First-principles data

Calculations on Hf5 Pt3 (P-4m2, No. 115) (under uniaxial strain of +2% in the [001] direction) with DFT-PBEsol (remark: without LO-TO splitting) yield a highest zone-center phonon frequency of 234 cm-1.

With MACE-MPA-0 (machine-learned potential), we obtain for Ca1 Cu2 Ga2 Sc1 (P-3m1, No. 164) (remark: without LO-TO splitting) a highest zone-center phonon frequency of 205 cm-1.

With DFT-PBEsol, we obtain for In2GaP3 (I-4m2) (-1.5% biaxial strain in the (001) plane) (remark: without LO-TO splitting) a highest zone-center phonon frequency of 350 cm-1.

When unstrained C (diamond, Fd-3m) is measured, the highest zone-centre phonon is 1332 cm⁻¹ (single crystal, Raman). Calculations on rhombohedral graphite (C) (under uniaxial strain of +1% in the [11-20] direction) with rVV10 (remark: without LO-TO splitting) yield a highest zone-center phonon frequency of 1526 cm-1.